DFT results

Calculations on Hf4S5Se3 (No. 8) (Cm ordered phase, 50% dissimilar pairs) with rev-vdW-DF2 (remark: doubtful: it includes the strain energy of another functional's geometry) yield an energy relative to the Cm order with 58% unlike pairs of 0.038 meV/atom.